Compound, Method, Remark, Result
OOH* → OH* + O* on Ru(0001), harmonic transition-state theory on optB88-vdW//rev-vdW-DF2, the same calculation in rev-vdW-DF2 missed its lab check on barriers; a bond is so stretched that an adsorbate may be little more than its pieces; the path may not begin at the reactant's pose; no saddle was found on the path, log10 of the forward rate constant in s⁻¹ (200 °C) 12.9; log10 of the forward rate constant in s⁻¹ (300 °C) 13.0; log10 of the forward rate constant in s⁻¹ (400 °C) 13.1
Mo(C2H5)F* → MoF* + C2H5* on Mo(110), harmonic transition-state theory on r2SCAN+rVV10//rev-vdW-DF2, the same calculation in rev-vdW-DF2 missed its lab check on barriers, "log10 of the forward rate constant in s⁻¹ (200 °C) 6.4; log10 of the forward rate constant in s⁻¹ (300 °C) 7.6; log10 of the forward rate constant in s⁻¹ (400 °C) 8.4; log10 of the backward rate constant in s⁻¹ (300 °C, per site at unit coverages) 7.1"